{"formula": "monoclinic AgGa2Al5", "sg": "C2/m", "case": "Zn atom occupying an Ag lattice site, 1/4 substitution", "xc": "HSE12s", "density of electronic states g(E) within roughly 0.4 eV on either side of the Fermi level [states/eV per atom]": 0.306}
{"formula": "HfSTe", "sg": "P3m1", "case": "sheet, 1 layer", "xc": "r²SCAN", "ionization potential (IP) [eV]": 4.82}
{"formula": "La2Se3", "sg": "R-3c", "experiment": "La2Se3 (cubic, I-43d): formation enthalpy -933 kJ/mol (298 K)", "xc": "HSE06", "E_f [eV atom⁻¹]": -2.24}
{"formula": "rhombohedral Ge4C", "sg": "R-3m", "xc": "HSE06", "remark": "doubtful: it includes the strain energy of another functional's geometry", "E_f [eV atom⁻¹]": 0.53}
{"formula": "monoclinic Y2Se3 (yttrium(III) selenide)", "sg": "C2/m", "xc": "r²SCAN", "calculated largest spacing between adjacent energy levels near the Fermi level [eV]": 1.644, "calculated HOMO-LUMO energy gap ΔEHL [eV]": 1.644}
{"formula": "trigonal RuIrPd(11-20) slab", "sg": "P3m1", "case": "5.4 Å thick", "xc": "PBEsol", "work function φ [eV]": 4.94}
{"formula": "monoclinic SnGeSi5C3", "sg": "Cm", "xc": "r²SCAN", "mean separation ⟨d⟩ between silicon and its 4 closest neighbors [Å]": 2.188, "mean separation ⟨d⟩ between carbon and its 4 closest neighbors [Å]": 2.017}
{"formula": "InSn2", "sg": "I4/mmm", "case": "(001) surface, 14.7 Å film", "xc": "r²SCAN", "calculated band gap [eV]": 0.00}
{"formula": "tetragonal FeF3 (iron(III) fluoride)", "sg": "I41/amd", "case": "Mn atom occupying a Fe lattice site, 1/8 substitution", "xc": "HSE06", "calculated largest spacing between adjacent energy levels near the Fermi level [eV]": 3.481, "calculated HOMO-LUMO energy gap ΔEHL [eV]": 3.481, "net spin magnetisation per cell [μB]": 1, "highest spin moment of any atom [μB]": 4.276}
{"formula": "orthorhombic ordered Ba0.25Sr0.75O", "sg": "Amm2", "xc": "GW (G0W0 from HSE06)", "calculated band gap [eV]": 3.94}
{"formula": "CoAl12", "sg": "Im-3", "xc": "EAM (force field)", "remark": "without LO-TO splitting", "top zone-centre optical mode [cm-1]": 309}
{"formula": "Zr2VAl3", "sg": "R-3m", "case": "neutral V-on-Al antisite, 24-atom cell", "xc": "r²SCAN", "mean outward NN displacement Δr around the defect [Å]": -0.071, "greatest distance moved by any host atom [Å]": 0.172}
{"formula": "monoclinic In6AlP7", "sg": "Cm", "case": "neutral P vacancy (site 4 of 4), simulation box of 28 atoms", "xc": "PBEsol", "remark": "doubtful: the moment doesn't fit the electron count, so bands are partly filled on this k-mesh", "net spin magnetisation per cell [μB]": 0.853, "highest spin moment of any atom [μB]": 0.061}
{"formula": "SrScHfPt2", "sg": "I-4m2", "xc": "MACE-MPA-0 (machine-learned potential)", "bulk modulus B0 [GPa]": 80}
{"formula": "orthorhombic W2TiMoTe8", "sg": "Pmm2", "case": "neutral Te-on-W antisite defect (site 1 of 2), simulation box of 24 atoms", "xc": "HSE06", "density of electronic states g(E) within roughly 0.4 eV on either side of the Fermi level [states/eV per atom]": 0.368}
{"formula": "orthorhombic Cs3KRb2S6", "sg": "Imm2", "xc": "MACE-MPA-0 (machine-learned potential)", "bulk modulus B0 [GPa]": 15}
{"formula": "orthorhombic CaCu2O3", "sg": "Pmmn", "case": "Ag atom occupying a Cu lattice site, 1/16 substitution", "xc": "r2SCAN+D3(BJ)+SOC", "remark": "doubtful: the cells may differ in a second way, such as a distortion that only some of them made, so their differences needn't come from the stated change", "density of electronic states g(E) within roughly 0.4 eV on either side of the Fermi level [states/eV per atom]": 0.236}
{"formula": "rhombohedral Sn3PS4F3", "sg": "R3", "case": "neutral Sn-on-S antisite defect (site 2 of 2), simulation box of 33 atoms", "xc": "PBEsol", "mean outward NN displacement Δr around the defect [Å]": -0.268, "greatest distance moved by any host atom [Å]": 1.465}
{"formula": "tetragonal LiBaOH", "sg": "P4/nmm", "case": "neutral O vacancy, 32-atom simulation cell, with respect to the elemental phases", "xc": "r2SCAN+D3(BJ)", "E_form [eV]": 6.91}
{"formula": "tetragonal GdPt2Si2", "sg": "P4/nmm", "case": "Co atom occupying a Pt lattice site (5-fold site), Co doping level: 25%", "xc": "PBEsol", "a [Å]": 4.060, "c-axis length [Å]": 9.823, "average nearest-neighbor distance at the 5-coordinate dopant site [Å]": 2.267, "change in cell volume per atom [%]": -4.976}
{"formula": "Pd5Se2", "sg": "C2/c", "xc": "MACE-MPA-0 (machine-learned potential)", "remark": "without LO-TO splitting", "top zone-centre optical mode [cm-1]": 171}
{"formula": "B11 TiAu", "case": "Hf atom occupying an Au lattice site, 1/16 substitution", "xc": "r2SCAN+SOC", "density of electronic states g(E) within roughly 0.4 eV on either side of the Fermi level [states/eV per atom]": 0.668}
{"formula": "chalcopyrite CdGeP2", "sg": "I-42d", "case": "Au substituting for Ge, 1 in 10", "xc": "r2SCAN+rVV10", "remark": "doubtful: it includes the strain energy of another functional's geometry", "energy of substitution [eV]": 2.21}
{"formula": "LaIrPtSi2", "sg": "P4/nmm", "xc": "N12-SX", "calculated band gap [eV]": 0.00}
{"formula": "stannite copper cadmium germanium sulfide(100) slab", "case": "10.9 Å thick", "xc": "SG4", "remark": "doubtful: it includes the strain energy of another functional's geometry", "surface energy [J/m²]": 0.76}
{"formula": "tetragonal MnIr3Al2", "sg": "P4/mmm", "case": "neutral Mn vacancy, 24-atom simulation cell, with respect to the elemental phases", "xc": "LAK", "remark": "doubtful: it includes the strain energy of another functional's geometry", "E_form [eV]": 2.45}
{"formula": "cubic PtIn2(311) slab", "sg": "Fm-3m", "case": "5.8 Å thick", "xc": "r²SCAN", "mean nearest-neighbor separation [Å]": 2.673, "height difference between the highest and lowest nuclei in the film [Å]": 4.684, "shortest interatomic distance [Å]": 2.625}
{"formula": "Pb8S5SeTe2", "sg": "P2/m", "xc": "r²SCAN", "a [Å]": 7.525, "lattice parameter b [Å]": 4.347, "c-axis length [Å]": 14.40}
{"formula": "K2Mn3S4", "sg": "P2/c", "case": "neutral S vacancy (site 2 of 2), 36-atom cell, from the pure elements", "xc": "r²SCAN", "remark": "not the ground state", "E_form [eV]": 3.82}
{"formula": "orthorhombic LaCoC2(110) slab", "sg": "Amm2", "case": "11.8 Å thick", "xc": "LDA", "conduction band minimum below the vacuum level [eV]": 3.26}
{"formula": "rhombohedral InAu2Sb", "sg": "R-3m", "xc": "PET-OMAD-S (machine-learned potential)", "cell volume per atom [A^3/atom]": 22.1}
{"formula": "tetragonal AgCu4Al2", "sg": "I4/mmm", "xc": "PBEsol", "elastic stiffness c33 [GPa]": 171.1, "elastic stiffness c44 [GPa]": 97.04, "Poisson's ratio (Hill)": 0.352}